{"compound": "(0001)-oriented α-Al2O3 with its surface hydroxylated to 15.3 bridging OH per nm²", "system": "Hf atom (in C9H24HfN3; bonded to 3 N, and to 3 O of the surface) of the adsorbed product of the step O-H* + Hf(NEtMe)4 → O-Hf(NEtMe)3* + HNEtMe, coverage = 0.73/nm2", "method": "PBEsol ΔSCF on r2SCAN+rVV10 geometries", "remark": "not checked against measurements; the product may have lower forms; less sure for a transition metal in a compound", "Hf 4f7/2 core-level shift with respect to Hf bound to 4 N in gas-phase TEMAH [eV]": -0.81}
{"compound": "gaseous Ga(NH2)(NHtBu)2", "system": "name: amidobis(tert-butylamido)gallium", "method": "binary-encounter-Bethe (BEB) theory on Hartree-Fock orbitals with an ωB97M-V threshold", "remark": "not checked against measurements", "electron energy E_max at peak ionization cross section [eV]": 78}
{"compound": "amorphous InGaZnO4", "system": "O atom (bonded to 3 Ga; 2.86 Å from the defect) at interstitial H (charge +1; as a hydroxyl; nearest metals Ga at 2.5 Å, Ga at 2.5 Å, In at 2.8 Å, In at 2.8 Å and Ga at 3.2 Å)", "method": "LAK on r2SCAN geometries", "remark": "such values missed their lab check; a learned potential made the glass; includes a lasting rearrangement of the glass", "nuclear quadrupole coupling constant C_Q of ¹⁷O [MHz]": 4.66}
{"compound": "hydroxylated monoclinic HfO2(001) surface (7.6 bridging OH/nm²)", "system": "N atom (bonded to 2 C and Hf, and to Hf of the surface) of intact adsorbed HfCp(NMe2)3, coverage = 0.95/nm2", "method": "r2SCAN ΔSCF on r2SCAN+rVV10 geometries", "remark": "not checked against measurements; partly dissociated, with a bond stretched by over 18%; at best metastable, as a reacted form is lower", "N 1s CLS referenced to N bonded to 2 C and Hf in free CpHf(NMe2)3, average of 3 like atoms [eV]": -0.31, "N 1s ΔEi, initial-state part, relative to N bonded to 2 C and Hf in gaseous HfCp(NMe2)3, averaged over 3 such atoms [eV]": 0.78, "ΔBE_FS(N 1s) vs. N bonded to 2 C and Hf in gas-phase CpHf(NMe2)3, averaged over 3 such atoms [eV]": -1.09}
{"compound": "polar orthorhombic (Pca21) ZrO2 with Ce on 6.25% of the cation sites", "system": "biaxially strained (+1%) (111) film, single Zr30Ce2O64 SQS, coherent polarization reversal, O-crossing path through Pbcm (cation planes traversed)", "method": "DFT (r2SCAN)", "remark": "the same calculation in r2SCAN+rVV10 missed its lab check; real films switch at far lower fields", "forward intrinsic coercive field (maximum-slope estimate from the switching path) [MV/cm]": 14.5, "Ec (intrinsic, max. path slope, backward) [MV/cm]": 14.6}
{"compound": "O interstitial at the SiO2/Si0.5Ge0.5(001) interface (Si0.5Ge0.5 strained to Si)", "system": "depth of 0.3 Å in amorphous SiO2 from interface 1, 2 Si neighbor(s) in charge state 0, 2 Si neighbor(s) in charge state -2", "method": "DFT (r2SCAN)", "remark": "one site in one model; one charge is only metastable; its rebonding leaves an atom further out short of a bond; the same calculation in HSE06 missed its lab check", "E(0/-1) − EV, with EV of Si0.5Ge0.5 [eV]": 2.93, "E(0/-2) − EV, with EV of Si0.5Ge0.5 [eV]": 1.68}
{"compound": "C on Hf's site near the interface of amorphous HfO2 on amorphous SiO2", "system": "0.1 Å into the amorphous SiO2 from interface 2, at a site bonded to 7 O, Fermi level at the VBM of amorphous HfO2, against graphite and hcp Hf", "method": "HISS", "remark": "one site in one model; includes a wider rearrangement of the stack; a hybrid's energy for a metal is a doubtful reference; not checked against measurements", "defect formation energy in charge state +1 [eV]": 7.26}
{"compound": "Si-Si bond oxidation by HOCl in water (silicon cluster model Si(SiH3)(OH)2-SiH3)", "system": "extra explicit H2O: 3, etchant: 1 mol/L, mechanism: one-step oxidation", "method": "DLPNO-CCSD(T)/CBS//B3LYP-D4 plus ωB97M-V/SMD solvation", "remark": "this method missed its lab check; the change with temperature is unreliable; only the oxidant's O transfer was searched, and its Cl transfer may be much faster", "per-bond log10 TST rate (rate in s⁻¹) for 1 M etchant at T = 80 °C": -1.3}
{"compound": "amorphous In-Zn mixed oxide with a molar In-to-Zn ratio of 1:2", "system": "Zn atom (bonded to 4 O; 3.17 Å from the defect) at an O vacancy with one H 2.9 Å away (charge -1; as H on metal; the missing O was bonded to 4 Zn; the metals nearest to the vacant site are Zn at 1.5 Å, Zn at 1.6 Å, Zn at 1.8 Å, Zn at 2.3 Å and Zn at 3.2 Å)", "method": "HSE06 on r2SCAN geometries", "remark": "such values missed their lab check; a learned potential made the glass; it may ionize in a larger cell; metals trap two of the electrons, and in HSE06 such forms are almost never as stable as charge +1", "⁶⁷Zn quadrupole coupling C_Q (eQV_zz/h) [MHz]": 16.0}
{"compound": "wurtzite AlN", "space_group": "P63mc, #186", "system": "(V_Al + Y_Al) complex, charge -1, spin 1, about Cs symmetry, nucleus: N with 2 Al at 1.78 to 1.79 Å and 1 Y at 2.10 Å, 3.16 Å from the atom with the most spin", "method": "r2SCAN on HSE06 geometries", "remark": "the sign means little, as η is near 1", "e²Qq/h (¹⁴N) [MHz]": 2.64}
{"compound": "InP(110) slab, initially bare, with O surface coverage of 16.3 atoms per square nanometre", "system": "surface area of 1.47 nm² per cell", "method": "r2SCAN+rVV10", "remark": "a rebuilt layer, which a real surface needn't reach; from a provisional projection", "mean ICOHP of the intact In–P back bonds before modification, for surface In bonded to 1 O of the added atoms [eV]": -4.35, "mean ICOHP per intact In–P back bond in the modified surface, surface In carrying 1 added O [eV]": -4.56}
{"compound": "regular Sn-Al bond with added 2 F near the interface of amorphous Al2O3 on SnO(001)", "system": "distance from interface 1 into the SnO: 0.7 Å", "method": "HISS", "remark": "one site in one model; not checked against measurements", "reaction energy ΔE of passivation by atom exchange with F2 molecules, for a Fermi level in the middle of the SnO band gap (ΔE < 0 if exothermic) [eV]": -7.30, "passivation reaction energy (negative if exothermic) from 2 HF, releasing H2 (Fermi level at mid-gap of SnO) [eV]": -1.22}
{"compound": "Si dangling bond backed by two O and one Si near the SiO2/Si(111) interface", "system": "1.4 Å into the amorphous SiO2 from interface 1, total charge +1, reaction: Si-H + H in a bond of the channel → bare Si + H2", "method": "DFT (r2SCAN)", "remark": "one path at one site in one model; the reactants have a lower arrangement; the same calculation in HSE06 missed its lab check", "activation energy of the forward reaction [eV]": 1.18, "energy of reaction (final minus initial state) [eV]": 0.19}
{"compound": "amorphous Ga-Zn mixed oxide with a molar Ga-to-Zn ratio of 1:5", "system": "O atom (bonded to 1 Ga and 2 Zn; 3.26 Å from the defect) at an O vacancy (charge +2; the missing O was bonded to 1 Ga and 3 Zn; nearest metals Ga at 2.0 Å, Zn at 2.1 Å, Zn at 2.6 Å, Zn at 2.7 Å and Ga at 3.2 Å)", "method": "LAK on r2SCAN geometries", "remark": "such values missed their lab check; a learned potential made the glass", "nuclear quadrupole coupling constant C_Q of ¹⁷O [MHz]": 5.53}
{"compound": "ZnSnO3 in the amorphous state", "system": "reaction Zn-O + NH3 → Zn-NH2 + H-O of one molecule with one Zn-O bond, for one 1.92 Å Zn–O bond chosen for a low-energy transition state, attacked Zn bonded to 4 O, leaving O bonded to 2 Zn and 1 Sn at 123° and 125° to that bond", "method": "rev-vdW-DF2 on r2SCAN+rVV10 geometries", "remark": "barely checked against measurements; a learned potential made the glass; other bonds change too; probably about 0.2 eV too low, to judge by coupled cluster on molecules; the search is unsure in glasses with a metal; the attacked bond doesn't fully break", "ΔE‡ (relative to the separated gas molecule and glass) [eV]": 1.10}
{"compound": "VC", "space_group": "Fm-3m, #225", "system": "O_i, ground-state site, kick-out geometry with O on the C site, O neighbors: 6 V and 1 C, matrix C shifted off-lattice, O source gas: O2", "method": "r2SCAN+rVV10 on rescaled r2SCAN geometries", "remark": "not checked against measurements; run without spin, though r2SCAN would give the crystal moments", "solution energy without ZPE correction [eV]": 0.18, "ΔE_sol (with r2SCAN ZPE correction) [eV]": 0.20}
{"compound": "(101)-oriented alpha-cristobalite SiO2 with a silanol number of 4.9 OH/nm2 (all single silanols)", "system": "reaction O-AlEt2* + H2 → O-AlHEt* + C2H6 (co-reactant's ligand exchange; following O-H* + AlEt3 → O-AlEt2* + C2H6; the grafted Al is bonded to one O and one OH of the surface), in-plane supercell area of 1.63 nm²", "method": "HSE06-D3(BJ)//r2SCAN+rVV10 with a ωB97M-V cluster correction", "remark": "r2SCAN+rVV10 missed its lab check on barriers; includes a rearrangement after desorption", "overall Ea (max. rise from any state to a later state, incl. desorption) [eV]": 1.79}
{"compound": "CaF2", "space_group": "Fm-3m", "system": "Na on Ca's site next to a vacancy of F, in its lowest form at each charge", "method": "DD-r2SCAN", "remark": "the supercell may bias an open shell's anisotropy; not checked against measurements", "sensitivity of the defect formation energy to biaxial tensile strain in the (001) plane, charge state -1, electron chemical potential at the VBM [meV/%]": -42, "minimum ∂E_form/∂ε over orientations, uniaxial tension along [110] with lateral relaxation, charge state -1, Fermi level at Ev [meV/%]": -12, "strain coefficient of the formation energy (tension positive) for uniaxial loading along [110] with free lateral relaxation, most positive over orientations, charge -1, Fermi level at EV [meV/%]": -12}
{"compound": "TiN", "space_group": "Fm-3m, #225", "system": "Cr impurity, Δμi ≤ 0 and vacancy E_f ≥ 0 as the only bounds on the rich limits, no limits from other compounds", "method": "PBEsol on r2SCAN geometries", "remark": "not checked against measurements", "Q_int (equilibrium, Ti-rich, from the most stable site) [eV]": 6.25, "Q_int (equilibrium, N-rich, from the most stable site) [eV]": 8.79}
{"compound": "clean Re(0001)", "system": "ordered monolayer of the thiol C10H5F17S (R-SH → RS* + ½ H2, R = 1H,1H,2H,2H-perfluorodecyl), 1-molecule cell, 3.81 molecules/nm²", "method": "BEEF-vdW on rev-vdW-DF2 geometries", "remark": "this kind of calculation missed its lab check; such changes were mostly too negative", "ΔWF upon coating [eV]": -0.26}
{"compound": "SiH(NMe2)3 adsorbed on bare GaN(10-10)", "system": "molecular adsorbate, areal density 1.01 nm⁻²", "method": "HSE06-D3//r2SCAN+rVV10", "remark": "not checked against measurements; at best metastable, as a reacted form is lower in r2SCAN+rVV10", "adsorption energy E_ads (negative = exothermic) [eV]": -2.28}
{"compound": "NiSi", "space_group": "Pnma", "system": "Be on Ni's site, rich limits set by the pure elements or spontaneous vacancies, ignoring other compounds", "method": "PBEsol on r2SCAN geometries", "remark": "not checked against measurements", "defect formation energy of dissolved Be, Ni-rich chemical potentials, bulk Be reference [eV]": 1.95, "defect formation energy of dissolved Be, Si-rich chemical potentials, bulk Be reference [eV]": 0.77}
{"compound": "Si–O bond cleavage by aqueous HF2⁻ in the low-k organosilicate cluster model Si(CH3)F2-OSiH3", "system": "1 M etchant, 3 more waters treated explicitly, associative channel", "method": "r2SCAN-D4/SMD//B3LYP-D4", "remark": "this method missed its lab check", "relative Gibbs energy of the pre-reactive complex (25 °C, separated reactants as zero) [kJ mol⁻¹]": 25.0, "relative Gibbs energy of TS1 (Si-F formation, 25 °C, separated reactants taken as zero) [kJ mol⁻¹]": 39.6, "Gibbs free energy of the first intermediate (adduct) relative to the separated reactants at 25 °C [kJ mol⁻¹]": 19.0, "ΔG(IM2) relative to isolated reactants (adduct, T = 25 °C) [kJ mol⁻¹]": 31.1, "product-complex free energy at 25 °C, referenced to the free reactants [kJ mol⁻¹]": 7.2}
{"compound": "Si28B6P4O75 glass (a borophosphosilicate with Si, B and P in the atomic proportions 14:3:2)", "system": "reaction B-O + H2S → B-SH + H-O of one molecule with one B-O bond, one site chosen for a low-lying TS, bond length 1.37 Å, attacked B neighbors: 3 O, leaving O neighbors: 1 B + 1 Si, B–O–Si angle: 118°", "method": "PBE0-D3(BJ) on r2SCAN+rVV10 geometries", "remark": "the glass is a bond-switching model; the attacked bond doesn't fully break", "calculated cell bandgap at the Γ point after the reaction [eV]": 5.91}
{"compound": "ordered Mg0.5Zn0.5O", "space_group": "Pmc21, #26", "system": "Ru_i, atomically ordered alloy", "method": "r2SCAN with HSE06 band edges", "remark": "a lower state may be missing; an unsure finite-size correction", "zero-phonon energy for electron capture at a centre of charge +3 [eV]": 2.70, "reorganisation energy λ for electron capture by a centre of charge +3 [eV]": 0.96, "300 K emission peak width (FWHM) for capture of a CBM electron by the +3 charge state [eV]": 0.59}
{"compound": "amorphous In-Zn oxide (In:Zn = 1:3)", "system": "Zn atom (bonded to 4 O; 3.51 Å from the defect) at an O vacancy holding one H (charge -1; as H on metal; the missing O was bonded to 1 In and 3 Zn; nearest metals Zn at 1.9 Å, Zn at 2.1 Å, Zn at 2.1 Å, In at 2.2 Å and Zn at 3.1 Å)", "method": "DFT (r2SCAN)", "remark": "not checked against measurements; a learned potential made the glass; it may ionize in a larger cell; metals trap two of the electrons, and in HSE06 such forms are almost never as stable as charge +1; without the cell's charged background, about 0.2 eV higher per unit of positive charge; with the core hole its sign may differ", "Zn 1s BE shift (initial state only) vs. mean Zn BE of the defect-free film [eV]": -0.17, "initial-state zinc 1s core-electron binding energy minus that of the same atom without the defect [eV]": 0.07}
{"compound": "clean Ti(0001)", "system": "N atom (in H3N2; bonded to H and N, and to 3 Ti of the surface) of the adsorbed product of the step N2H4 → NHNH2* + H* (N2H4 dissociates at a bond to H), coverage = 0.84/nm2", "method": "r2SCAN on r2SCAN+rVV10 geometries", "remark": "the product may have lower forms", "net Bader charge of the nitrogen atom in the ground state [e]": -1.08, "Bader charge on core-ionised N, counting the hole's positive charge [e]": -1.02, "ΔN_Bader of the adsorbate (core-hole state minus ground state, overestimates charge transfer)": 0.56}
{"compound": "Ru2Al3", "space_group": "I4/mmm, #139", "system": "Y_Ru, Δμi ≤ 0 and vacancy E_f ≥ 0 as the only bounds on the rich limits, no limits from other compounds", "method": "optB86b-vdW on r2SCAN geometries", "remark": "not checked against measurements", "defect formation energy of dissolved Y, Ru-rich chemical potentials, bulk Y reference [eV]": 2.46, "defect formation energy of dissolved Y, Al-rich chemical potentials, bulk Y reference [eV]": 0.78}
{"compound": "Al(CH3)3 + HBr → Al(CH3)2Br + CH4 (gas-phase protonolysis)", "method": "PBE0-D3(BJ)//ωB97X-D3(BJ)", "remark": "the same calculation in ωB97M-V missed its lab check on activation energies", "activation enthalpy ΔH‡ at 298 K for the singlet pathway from isolated reactants [kJ mol⁻¹]": -17.6}
{"compound": "the reaction (CH3)2NNH2* → CH3N(CH2)NH2* + H* on Ir(111) precovered with 1.9 (Cp) per nm²", "system": "1.61 nm² cell", "method": "rev-vdW-DF2", "remark": "this method missed its lab check on clean surfaces' barriers; the layer has a lower arrangement that the search missed", "intrinsic activation energy of the surface step, from the adsorbed reactant [eV]": 0.77}
{"compound": "rutile SnO2", "system": "(Nb_Sn + Ga_Sn) complex, charge +1, spin 1/2, about Cs symmetry, nucleus: O with 1 Ga at 2.17 Å and 2 Sn at 2.19 to 2.21 Å, with the most spin", "method": "DD-PBE0 on HSE06 geometries", "isotropic hyperfine parameter a for ¹⁷O [MHz]": -52.4, "axial component of the ¹⁷O hyperfine tensor, (A∥ − A_iso)/2 [MHz]": -132, "nuclear quadrupole coupling constant of ¹⁷O [MHz]": -13.3, "site spin magnetisation (Voronoi-cell integration) [electrons]": 0.902}
{"compound": "amorphous Si40C44H60 (SiC:H, [H] = 42 at.%)", "system": "reaction Si-Si + H2S → Si-SH + H-Si of one molecule with one Si-Si bond, at one 2.39 Å bond picked for a low product, with the attacked Si bonded to 2 C and 2 Si, and the leaving Si to 1 H, 2 C and 1 Si at angles of 98°, 116° and 116° to the bond", "method": "PBE0-D3(BJ) on r2SCAN+rVV10 geometries", "remark": "the glass is a bond-switching model", "calculated gamma-point energy gap of the simulation cell before exposure to the molecule [eV]": 4.35, "calculated Eg (supercell, Γ, pre-reaction complex) [eV]": 4.31, "calculated gamma-point energy gap of the simulation cell at the TS geometry [eV]": 4.05, "calculated cell bandgap at the Γ point after the reaction [eV]": 4.36}